{"formula": "tetragonal MnCo5Pt2", "sg": "I4/mmm", "xc": "optB86b-vdW", "remark": "doubtful", "enthalpy of mixing ΔH_mix from the Pm-3m end members Co3Pt and Mn3Pt [meV atom⁻¹]": -2.131}